- ordered Hg₀.₈Zn₀.₂Te (P1): DFT (PBEsol) volume 33.2 Å³/atom
- CdTiPAs (R3m): PET-OMat-S (machine-learned potential) bulk modulus 53 GPa
- chromium silicon telluride (R3̄), two-dimensional structure, 3 layers thick: DFT (PBE) electron affinity 4.47 eV
- RbLaF4 (R-3m), (11-20) surface, 8.3 Å film: PBEsol+D3(BJ) ionization energy 6.84 eV
- (112̄0)-oriented Pb₄SnSe₃Te₂ surface (R3m), 4.5 Å thick film: DFT (PBE) surface energy 0.16 J/m2
- MoSi2-type Ti2Zn (I4/mmm), (001) surface, 10.7 Å film: DFT-LDA computed band gap 0.00 eV
- CaBi₂O₆ (Pmn2₁): DFT (r2SCAN) lattice constant a 8.013 Å, lattice constant b 5.808 Å, lattice constant c 5.559 Å, density 7.111 g/cm³, mean distance to the nearest neighbour 2.117 Å, mean distance from Ca to its 6 nearest neighbours 2.389 Å
- ordered TiGe₀.₇₅Si₁.₂₅ (C2), Al substitutional on Ge (site 2 of 3), 1 of 9 replaced: DFT (PBEsol) substitution energy 0.23 eV